Computed values

anti-CdI2-type Ta2C, uniaxial [0001] strain of +1% / GGA-PBEsol / average DOS within approximately ±0.2 eV of the Fermi level: 0.231 states/eV per atom / ρ × λ (directional average): 25.44 10⁻¹⁶ Ω m² / basal-plane ρλ: 26.91 10⁻¹⁶ Ω m² / ρλ figure of merit for c-axis transport: 22.92 10⁻¹⁶ Ω m² / strain energy per atom: 1.994 meV atom⁻¹ / σ_uniaxial (tensile > 0): 4.419 GPa
trigonal ScAlGaN3 (space group P3m1) / GGA-PBE / electron effective mass m*: 0.47 m0
cubic Rb4Cl3F (space group Pm-3m) / GGA-PBEsol / GH: 9.14 GPa / modulus of elasticity (Hill average): 23.41 GPa / largest normal-mode wavenumber at the simulation cell's Brillouin-zone center: 143.7 cm⁻¹ / Hill-averaged Poisson ratio: 0.280 / longitudinal sound speed in the polycrystalline material: 3.173 km s⁻¹ / polycrystalline shear wave velocity: 1.753 km s⁻¹
tetragonal GaB2N2P (space group I-4m2), ε_biax = +2.4% in the (001) plane / MACE-MPA-0 (machine-learned potential) / mean atomic volume: 9.8 Å³ per atom